Task: estimate the DFT (PBEsol) result for Bi2TaNbO8 (Pm).
Answer: mean interatomic distance between tantalum and its 6 nearest neighbouring atoms 2.019 Å and mean interatomic distance between niobium and its 6 nearest neighbouring atoms 2.019 Å

Task: estimate the DFT (r2SCAN) result for TaNb$_2$WO$_8$ (P-1).
Answer: mean interatomic distance between tantalum and its 6 nearest neighbouring atoms 2.040 Å

Task: estimate the DFT (PBEsol) result for TaNbTiVSe$_8$ (P-1).
Answer: mean interatomic distance between tantalum and its 6 nearest neighbouring atoms 2.552 Å

Task: estimate the DFT (PBEsol) result for Ta$_2$NbWO$_8$ (P-1).
Answer: mean interatomic distance between tantalum and its 6 nearest neighbouring atoms 2.040 Å

Task: estimate the DFT (PBE) result for Lu2TaNbO8 (P2).
Answer: mean interatomic distance between tantalum and its 6 nearest neighbouring atoms 2.022 Å and mean interatomic distance between niobium and its 6 nearest neighbouring atoms 2.023 Å

Task: estimate the DFT (PBEsol) result for TaNb$_3$O$_{10}$ (Cm).
Answer: mean interatomic distance between tantalum and its 6 nearest neighbouring atoms 1.984 Å and mean interatomic distance between niobium and its 6 nearest neighbouring atoms 1.990 Å

Task: estimate the DFT (PBEsol) result for Ru$_2$TaNbO$_8$ (Immm).
Answer: mean interatomic distance between tantalum and its 6 nearest neighbouring atoms 2.001 Å

Task: estimate the DFT (PBEsol) result for LaYTa$_2$O$_8$ (P2).
Answer: mean interatomic distance between tantalum and its 6 nearest neighbouring atoms 2.021 Å

Task: estimate the DFT (PBE) result for NbTa$_3$O$_8$ (P2/m).
Answer: mean interatomic distance between tantalum and its 6 nearest neighbouring atoms 2.057 Å

Q: What does DFT (PBEsol) give for TaNb$_5$N$_{10}$ (Cm)?
A: The mean interatomic distance between tantalum and its 6 nearest neighbouring atoms is 2.078 Å and the mean interatomic distance between niobium and its 6 nearest neighbouring atoms is 2.081 Å.

Task: estimate the DFT (PBE) result for HfTi$_2$Ta$_2$NbN$_6$ (Pmm2).
Answer: mean interatomic distance between tantalum and its 6 nearest neighbouring atoms 2.205 Å

Task: estimate the DFT (PBE) result for Sc$_2$TaNbO$_8$ (P2).
Answer: mean interatomic distance between tantalum and its 6 nearest neighbouring atoms 2.017 Å and mean interatomic distance between niobium and its 6 nearest neighbouring atoms 2.021 Å

Q: What does DFT (r2SCAN) give for Al$_4$TaNb$_3$O$_{16}$ (Immm)?
A: The mean interatomic distance between tantalum and its 6 nearest neighbouring atoms is 1.981 Å.

Task: estimate the DFT (PBEsol) result for TaNbO5 (C2/m).
Answer: mean interatomic distance between tantalum and its 6 nearest neighbouring atoms 1.986 Å and mean interatomic distance between niobium and its 6 nearest neighbouring atoms 1.993 Å

Task: estimate the DFT (r2SCAN) result for Sr3HfTaNbO9 (Amm2).
Answer: mean interatomic distance between tantalum and its 6 nearest neighbouring atoms 2.009 Å

Task: estimate the DFT (LDA) result for Ta2TiVO8 (Cm).
Answer: mean interatomic distance between tantalum and its 6 nearest neighbouring atoms 1.987 Å